Calculated properties

r2SCAN run on BaGe3 [P6_3/mmc, #194] finished: D(E) averaged from about 0.4 eV below to about 0.4 eV above E_F = 0.281 states/eV per atom
rev-vdW-DF2 run on VTiCN [P4/mmm, #123], v_N^{×} defect, cell size N_atoms = 32 finished: D(E) averaged from about 0.4 eV below to about 0.4 eV above E_F = 0.565 states/eV per atom
PBEsol run on CaBa5LiNaN2 [Amm2, #38] finished: D(E) averaged from about 0.4 eV below to about 0.4 eV above E_F = 0.763 states/eV per atom, formation energy referenced to the P-6m2 phases of NaLiBa6N2 and NaLiCa6N2 = 8.970 meV per atom
PBEsol run on AlAg [P-6m2, #187], V_Al^{×} defect, cell size N_atoms = 36 finished: D(E) averaged from about 0.4 eV below to about 0.4 eV above E_F = 0.233 states/eV per atom
r2SCAN run on ordered Sn0.1Ge0.6Si0.3 [R3m, #160] finished: D(E) averaged from about 0.4 eV below to about 0.4 eV above E_F = 0.047 states/eV per atom
PBE run on ordered Sn0.25Si0.25Ge0.5 [R3m, #160], B_Si defect, dopant: B, 14.3% finished: D(E) averaged from about 0.4 eV below to about 0.4 eV above E_F = 0.124 states/eV per atom
r²SCAN+D3(BJ)-ATM run on PtPdSi2 [P21/m], As substituting for Si (site 1 of 2), under -3% of biaxial strain in the (010) plane (on the ordered crystal's own axes), 1 in 16 finished: D(E) averaged from about 0.4 eV below to about 0.4 eV above E_F = 0.231 states/eV per atom
PBEsol run on lonsdaleite-type elemental tin, P_Sn defect, 1 of 36 replaced finished: D(E) averaged from about 0.4 eV below to about 0.4 eV above E_F = 0.221 states/eV per atom
PBE run on NbTaCN [Pmm2, #25], V_Ta^{×} defect (next to 4 C and 2 N), cell size N_atoms = 32 finished: D(E) averaged from about 0.4 eV below to about 0.4 eV above E_F = 0.475 states/eV per atom
rSCAN run on Ge2Si3C3Sn2 [P3m1, #156], Sb_Sn defect (3-fold site), 1 of 6 replaced finished: D(E) averaged from about 0.4 eV below to about 0.4 eV above E_F = 0.139 states/eV per atom
r²SCAN+rVV10 run on WC-type niobium mononitride [P-6m2, #187] (remark: doubtful) finished: D(E) averaged from about 0.4 eV below to about 0.4 eV above E_F = 0.098 states/eV per atom
PBE run on ScNi6C2Te2 [Pm] finished: D(E) averaged from about 0.4 eV below to about 0.4 eV above E_F = 0.559 states/eV per atom
r2SCAN run on Zr3HfCN3 [Pmmm, #47] finished: D(E) averaged from about 0.4 eV below to about 0.4 eV above E_F = 0.281 states/eV per atom
LAK run on Pb3Ge8C [Pm, #6] finished: D(E) averaged from about 0.4 eV below to about 0.4 eV above E_F = 0.269 states/eV per atom
PBE run on Bi3Rb2 [Fmmm, #69], V_Rb^{×} defect (8-fold site), cell size N_atoms = 30 finished: D(E) averaged from about 0.4 eV below to about 0.4 eV above E_F = 0.431 states/eV per atom
LDA run on NiCo4Fe [P3m1, #156], Ga_Co defect (site 4 of 4), 6.25% Ga doping, +1% biaxial strain in the (0001) plane finished: D(E) averaged from about 0.4 eV below to about 0.4 eV above E_F = 1.275 states/eV per atom, spin polarization near the Fermi level = -23.67 %, total spin moment per cell = 32.71 μB, largest local spin magnetic moment μ_spin = 2.089 μB
r2SCAN run on Cu2Ru3Mo [P-6m2, #187], Au_Ru defect (next to 3 Cu, 3 Mo and 6 Ru), dopant: Au, 8.33% finished: D(E) averaged from about 0.4 eV below to about 0.4 eV above E_F = 0.934 states/eV per atom
PBE+D3(BJ) run on Ti3LiS6 [P-3m1, #164], Pb_Ti defect (site 2 of 2), 1 of 9 replaced finished: D(E) averaged from about 0.4 eV below to about 0.4 eV above E_F = 0.433 states/eV per atom
r2SCAN run on HfTi2CN2 [P3m1, #156], Nb_Hf defect, 1 of 4 replaced finished: D(E) averaged from about 0.4 eV below to about 0.4 eV above E_F = 0.364 states/eV per atom
LDA run on lautite (CuAsS) [Pnma, #62], Se_S defect, 1 of 8 replaced finished: D(E) averaged from about 0.4 eV below to about 0.4 eV above E_F = 0.107 states/eV per atom
r2SCAN run on ScS [Immm], under -0.75% of biaxial strain in the (110) plane finished: D(E) averaged from about 0.4 eV below to about 0.4 eV above E_F = 0.497 states/eV per atom
LDA (VWN) run on NiCoSi4 [R-3m, #166] finished: D(E) averaged from about 0.4 eV below to about 0.4 eV above E_F = 0.191 states/eV per atom
r2SCAN run on TaTi3Si4 [Pmmm] finished: D(E) averaged from about 0.4 eV below to about 0.4 eV above E_F = 0.534 states/eV per atom
r²SCAN+rVV10 run on ordered PdGe0.5Si0.5 [P4mm, #99], Sb_Ge defect, 1 of 8 replaced finished: D(E) averaged from about 0.4 eV below to about 0.4 eV above E_F = 0.275 states/eV per atom
PBEsol run on Mg [Fm-3m] finished: D(E) averaged from about 0.4 eV below to about 0.4 eV above E_F = 0.461 states/eV per atom
r2SCAN run on WTa [Cmmm, #65], Mo_W defect, dopant: Mo, 12.5% finished: D(E) averaged from about 0.4 eV below to about 0.4 eV above E_F = 0.694 states/eV per atom
PBE run on Si3CGe2 [Imm2, #44], with +1.6% equibiaxial strain parallel to (001) in the ordered crystal's frame finished: D(E) averaged from about 0.4 eV below to about 0.4 eV above E_F = 0.078 states/eV per atom
r2SCAN run on Zn17La2 [R-3m, #166], Hf_La defect, 1 of 4 replaced finished: D(E) averaged from about 0.4 eV below to about 0.4 eV above E_F = 0.232 states/eV per atom
revTPSS run on barium iron tantalate (Ba2FeTaO6) [P4/mmm, #123] finished: D(E) averaged from about 0.4 eV below to about 0.4 eV above E_F = 0.178 states/eV per atom, spin polarization near the Fermi level = -45.65 %, largest local spin magnetic moment μ_spin = 3.638 μB
WC run on Pt2Th [Fd-3m, #227], Lu_Th defect, 1 of 8 replaced finished: D(E) averaged from about 0.4 eV below to about 0.4 eV above E_F = 0.670 states/eV per atom
PBE run on AlGaNAs [P3m1, #156], S_As defect, dopant: S, 25% finished: D(E) averaged from about 0.4 eV below to about 0.4 eV above E_F = 0.160 states/eV per atom
PBEsol run on TaW2S6, sheet finished: D(E) averaged from about 0.4 eV below to about 0.4 eV above E_F = 0.348 states/eV per atom